carbon, substitutional Ge in a sheet, 1 in 32
functional: r²SCAN
lattice constant a: 2.471 Å
vertical distance between the top and bottom atoms: 1.572 Å
⟨d⟩ from the doped site to its 3 NNs: 1.859 Å
change in the in-plane area per atom: 1.195 %